Simulation summary

Pb$_{5}$GeSe$_{3}$S$_{3}$ in P4/mmm by DFT (PBEsol) -> elastic stiffness coefficient c$_{44}$ 16.82 GPa, Voigt-Reuss-Hill Poisson ratio ν$_{VRH}$ 0.270, polycrystalline longitudinal sound velocity 3.579 km/s, S-wave velocity of the polycrystalline material 2.009 km/s, θ$_{D}$ from elastic constants 224.4 K
MoWVSe$_{6}$ in P3m1 by rVV10 -> elastic stiffness coefficient c$_{44}$ 13.02 GPa, highest spin magnetic moment among all atomic sites 0.914 μ_B, Voigt-Reuss-Hill Poisson ratio ν$_{VRH}$ 0.250
Al$_{3}$Rh$_{3}$PtCo in P4mm by MACE-MPA-0 (machine-learned potential) -> elastic stiffness coefficient c$_{44}$ 119.9 GPa, Voigt-Reuss-Hill Poisson ratio ν$_{VRH}$ 0.295, polycrystalline longitudinal sound velocity 5.777 km/s, S-wave velocity of the polycrystalline material 3.113 km/s, θ$_{D}$ from elastic constants 435.0 K
CoMn$_{3}$W$_{2}$ in R$\bar{3}$m by SevenNet-0 (machine-learned potential) -> elastic stiffness coefficient c$_{44}$ 39.90 GPa, Voigt-Reuss-Hill Poisson ratio ν$_{VRH}$ 0.414, polycrystalline longitudinal sound velocity 5.050 km/s, S-wave velocity of the polycrystalline material 1.932 km/s, θ$_{D}$ from elastic constants 281.2 K
SrBr$_{2}$ in R$\bar{3}$m by PET-OMat-S+D3(BJ) (machine-learned potential) -> elastic stiffness coefficient c$_{44}$ 6.94 GPa, Voigt-Reuss-Hill Poisson ratio ν$_{VRH}$ 0.294
Al$_{2}$B$_{2}$P$_{3}$N in P3m1 by PET-OMAD-S (machine-learned potential) -> elastic stiffness coefficient c$_{44}$ 72.27 GPa, Voigt-Reuss-Hill Poisson ratio ν$_{VRH}$ 0.258, Vickers hardness (empirical model) 11.59 GPa, polycrystalline longitudinal sound velocity 9.027 km/s, S-wave velocity of the polycrystalline material 5.156 km/s, θ$_{D}$ from elastic constants 723.2 K
BiAuPd$_{5}$ in P4/mmm by PET-MAD-S 1.6 (machine-learned potential) -> elastic stiffness coefficient c$_{44}$ 49.16 GPa, Voigt-Reuss-Hill Poisson ratio ν$_{VRH}$ 0.369, polycrystalline longitudinal sound velocity 3.832 km/s, S-wave velocity of the polycrystalline material 1.746 km/s, θ$_{D}$ from elastic constants 224.8 K
Nb3W2 in I4/mmm by PET-MAD-S 1.6 (machine-learned potential) -> elastic stiffness coefficient c$_{44}$ 44.48 GPa, Voigt-Reuss-Hill Poisson ratio ν$_{VRH}$ 0.358, polycrystalline longitudinal sound velocity 4.151 km/s, S-wave velocity of the polycrystalline material 1.952 km/s, θ$_{D}$ from elastic constants 253.0 K
MnBeO$_{2}$ in I$\bar{4}$2d by PET-OMat-S (machine-learned potential) (remark: not the ground state) -> elastic stiffness coefficient c$_{44}$ 83.07 GPa, Voigt-Reuss-Hill Poisson ratio ν$_{VRH}$ 0.348, polycrystalline longitudinal sound velocity 7.307 km/s, S-wave velocity of the polycrystalline material 3.526 km/s, θ$_{D}$ from elastic constants 549.4 K
hexagonal SnPt by PET-OMat-S (machine-learned potential) -> elastic stiffness coefficient c$_{44}$ 51.29 GPa, Voigt-Reuss-Hill Poisson ratio ν$_{VRH}$ 0.355, polycrystalline longitudinal sound velocity 3.716 km/s, S-wave velocity of the polycrystalline material 1.763 km/s, θ$_{D}$ from elastic constants 214.7 K
AlGa$_{3}$BAs$_{5}$ in R3m, at the lattice parameters of Ga$_{3}$AlBP$_{5}$ by PET-OMat-S (machine-learned potential) -> elastic stiffness coefficient c$_{44}$ 22.76 GPa, Voigt-Reuss-Hill Poisson ratio ν$_{VRH}$ 0.365, polycrystalline longitudinal sound velocity 5.539 km/s, S-wave velocity of the polycrystalline material 2.556 km/s, θ$_{D}$ from elastic constants 321.3 K
Zn$_{6}$Hg$_{2}$S$_{7}$Se in P3m1 by MACE-MPA-0 (machine-learned potential) -> elastic stiffness coefficient c$_{44}$ 20.27 GPa, Voigt-Reuss-Hill Poisson ratio ν$_{VRH}$ 0.323, polycrystalline longitudinal sound velocity 4.259 km/s, S-wave velocity of the polycrystalline material 2.177 km/s, θ$_{D}$ from elastic constants 258.3 K
Zn$_{2}$YbP$_{2}$ in P$\bar{3}$m1 by r2SCAN meta-GGA -> elastic stiffness coefficient c$_{44}$ 46.20 GPa, Voigt-Reuss-Hill Poisson ratio ν$_{VRH}$ 0.241, polycrystalline longitudinal sound velocity 4.683 km/s, S-wave velocity of the polycrystalline material 2.736 km/s, θ$_{D}$ from elastic constants 341.9 K
NbCu$_{3}$Se$_{4}$ in I$\bar{4}$2m by PET-OMAD-S (machine-learned potential) -> elastic stiffness coefficient c$_{44}$ 17.47 GPa, Voigt-Reuss-Hill Poisson ratio ν$_{VRH}$ 0.409, polycrystalline longitudinal sound velocity 4.008 km/s, S-wave velocity of the polycrystalline material 1.575 km/s, θ$_{D}$ from elastic constants 192.3 K
AlB2-type MoB$_{2}$ by SevenNet-0 (machine-learned potential) -> elastic stiffness coefficient c$_{44}$ 10.55 GPa, Voigt-Reuss-Hill Poisson ratio ν$_{VRH}$ 0.436, polycrystalline longitudinal sound velocity 7.101 km/s, S-wave velocity of the polycrystalline material 2.388 km/s, θ$_{D}$ from elastic constants 390.4 K; vs measured: MoB2 (phase not stated): Debye temperature = 534 K (calorimetric, low temperature, acoustic modes only convention, low-temperature heat capacity)
ScPd5As in P4/mmm by MACE-MPA-0 (machine-learned potential) -> elastic stiffness coefficient c$_{44}$ 57.76 GPa, Voigt-Reuss-Hill Poisson ratio ν$_{VRH}$ 0.327, polycrystalline longitudinal sound velocity 4.722 km/s, S-wave velocity of the polycrystalline material 2.395 km/s, θ$_{D}$ from elastic constants 314.3 K
ZnBa$_{2}$SO$_{6}$ in R$\bar{3}$m by PET-MAD-S 1.6 (machine-learned potential) -> elastic stiffness coefficient c$_{44}$ 55.67 GPa, Voigt-Reuss-Hill Poisson ratio ν$_{VRH}$ 0.266, polycrystalline longitudinal sound velocity 5.859 km/s, S-wave velocity of the polycrystalline material 3.306 km/s, θ$_{D}$ from elastic constants 473.4 K
Pt$_{3}$Zr$_{2}$Mg$_{2}$ in R$\bar{3}$m by PET-OMat-S (machine-learned potential) -> elastic stiffness coefficient c$_{44}$ 37.98 GPa, Voigt-Reuss-Hill Poisson ratio ν$_{VRH}$ 0.348, polycrystalline longitudinal sound velocity 4.019 km/s, S-wave velocity of the polycrystalline material 1.941 km/s, θ$_{D}$ from elastic constants 241.8 K
CaMg2AsSb in P3m1 by PET-OMat-S (machine-learned potential) -> elastic stiffness coefficient c$_{44}$ 31.27 GPa, Voigt-Reuss-Hill Poisson ratio ν$_{VRH}$ 0.228, polycrystalline longitudinal sound velocity 4.768 km/s, S-wave velocity of the polycrystalline material 2.830 km/s, θ$_{D}$ from elastic constants 313.7 K
MnNaRb$_{2}$H$_{6}$ in P$\bar{3}$m1 by SevenNet-0 (machine-learned potential) -> elastic stiffness coefficient c$_{44}$ 6.10 GPa, Voigt-Reuss-Hill Poisson ratio ν$_{VRH}$ 0.208, polycrystalline longitudinal sound velocity 2.849 km/s, S-wave velocity of the polycrystalline material 1.729 km/s, θ$_{D}$ from elastic constants 216.7 K
HgZn3S4 in R3m by PET-OMat-S (machine-learned potential) -> elastic stiffness coefficient c$_{44}$ 25.57 GPa, Voigt-Reuss-Hill Poisson ratio ν$_{VRH}$ 0.306, polycrystalline longitudinal sound velocity 4.460 km/s, S-wave velocity of the polycrystalline material 2.359 km/s, θ$_{D}$ from elastic constants 281.2 K
ZrMgSe$_{2}$ in P6$_{3}$/mmc by MACE-MPA-0+D3(BJ) (machine-learned potential) -> elastic stiffness coefficient c$_{44}$ 68.75 GPa, Voigt-Reuss-Hill Poisson ratio ν$_{VRH}$ 0.279, polycrystalline longitudinal sound velocity 5.488 km/s, S-wave velocity of the polycrystalline material 3.040 km/s, θ$_{D}$ from elastic constants 372.7 K
Mn2AlGa in P4/mmm by SevenNet-l3i5 (machine-learned potential) -> elastic stiffness coefficient c$_{44}$ 62.25 GPa, Voigt-Reuss-Hill Poisson ratio ν$_{VRH}$ 0.305, polycrystalline longitudinal sound velocity 5.515 km/s, S-wave velocity of the polycrystalline material 2.924 km/s, θ$_{D}$ from elastic constants 410.1 K
Ga$_{2}$InB$_{3}$As$_{6}$ in P3m1 by PET-OMat-S (machine-learned potential) -> elastic stiffness coefficient c$_{44}$ 34.31 GPa, Voigt-Reuss-Hill Poisson ratio ν$_{VRH}$ 0.273, Vickers hardness (empirical model) 6.173 GPa, polycrystalline longitudinal sound velocity 4.980 km/s, S-wave velocity of the polycrystalline material 2.781 km/s, θ$_{D}$ from elastic constants 343.8 K
InZn$_{4}$Pt$_{2}$Si in P$\bar{6}$m2 by PET-OMAD-S (machine-learned potential) -> elastic stiffness coefficient c$_{44}$ 15.07 GPa, Voigt-Reuss-Hill Poisson ratio ν$_{VRH}$ 0.407, polycrystalline longitudinal sound velocity 3.963 km/s, S-wave velocity of the polycrystalline material 1.571 km/s, θ$_{D}$ from elastic constants 209.7 K
PtSrTeO$_{6}$ in P312 by SevenNet-l3i5 (machine-learned potential) -> elastic stiffness coefficient c$_{44}$ 38.26 GPa, Voigt-Reuss-Hill Poisson ratio ν$_{VRH}$ 0.321, polycrystalline longitudinal sound velocity 4.788 km/s, S-wave velocity of the polycrystalline material 2.457 km/s, θ$_{D}$ from elastic constants 334.2 K
MgBeO$_{2}$ in I$\bar{4}$2d by PET-OMat-S (machine-learned potential) -> elastic stiffness coefficient c$_{44}$ 121.1 GPa, Voigt-Reuss-Hill Poisson ratio ν$_{VRH}$ 0.295, polycrystalline longitudinal sound velocity 9.197 km/s, S-wave velocity of the polycrystalline material 4.963 km/s, θ$_{D}$ from elastic constants 784.1 K
Ni$_{2}$Co$_{2}$Fe$_{3}$Mn$_{3}$ in P4mm by MEAM (force field) -> elastic stiffness coefficient c$_{44}$ 75.11 GPa, Voigt-Reuss-Hill Poisson ratio ν$_{VRH}$ 0.348, polycrystalline longitudinal sound velocity 5.586 km/s, S-wave velocity of the polycrystalline material 2.695 km/s, θ$_{D}$ from elastic constants 398.1 K
RuW$_{2}$Ta in Fm$\bar{3}$m by DFT (PBEsol) -> elastic stiffness coefficient c$_{44}$ 123.8 GPa, Voigt-Reuss-Hill Poisson ratio ν$_{VRH}$ 0.322, polycrystalline longitudinal sound velocity 5.088 km/s, S-wave velocity of the polycrystalline material 2.607 km/s, θ$_{D}$ from elastic constants 348.2 K
VNi7 in P-6m2 by HSE06 hybrid DFT (remark: doubtful: a missing or small moment may come from starting with too little spin, or none) -> elastic stiffness coefficient c$_{44}$ 53.84 GPa
Cu$_{6}$LaAs$_{2}$ in P4/mmm by PET-OMAD-S (machine-learned potential) -> elastic stiffness coefficient c$_{44}$ 37.71 GPa, Voigt-Reuss-Hill Poisson ratio ν$_{VRH}$ 0.355, polycrystalline longitudinal sound velocity 4.225 km/s, S-wave velocity of the polycrystalline material 2.001 km/s, θ$_{D}$ from elastic constants 270.8 K
Ru$_{2}$ZrSi$_{3}$ in I4/mmm by MACE-MPA-0 (machine-learned potential) -> elastic stiffness coefficient c$_{44}$ 20.62 GPa, Voigt-Reuss-Hill Poisson ratio ν$_{VRH}$ 0.388, polycrystalline longitudinal sound velocity 5.407 km/s, S-wave velocity of the polycrystalline material 2.315 km/s, θ$_{D}$ from elastic constants 307.3 K